Calculated properties

With a mean-field microkinetic model on RPBE//rev-vdW-DF2 (worse than guessing on published processes), we obtain for thermal ALD of NiSi on Ni/Si-terminated NiSi(010) (axes b < a < c) from Ni(CH2CHCH2)Cp, then SiH3N(CH3)2 (doses: 10 Pa for 2 s then 100 Pa for 10 s, with 5 s purges) (remark: this model missed its lab check; growth from the precursor alone may be false; the precursor already loosens a ligand as it lands; the model has no sink for the precursor's carbon, so any that stays limits growth; saturation is unsure, as dense layers rebuild the surface; self-limited growth, with solid C favoured) a net Ni growth per cycle (200 °C) of 2.2 atoms/nm², a net Si growth per cycle (200 °C) of 2.4 atoms/nm², a net Ni growth per cycle (300 °C) of 2.9 atoms/nm² and a net Si growth per cycle (300 °C) of 3.0 atoms/nm².
With a mean-field microkinetic model on optB88-vdW//rev-vdW-DF2 (worse than guessing on published processes), we obtain for thermal ALD of Ni on Ni(111) from NiCp(NO), then O2 (doses: 10 Pa for 2 s then 100 Pa for 10 s, with 5 s purges) (remark: this model missed its lab check; the growth of metal is probably false, as such processes give oxides; the model has no sink for the precursor's carbon, so any that stays limits growth; saturation is unsure, as dense layers rebuild the surface; self-limited growth) a net Ni growth per cycle (300 °C) of 3.7 atoms/nm² and a net Ni growth per cycle (400 °C) of 4.6 atoms/nm².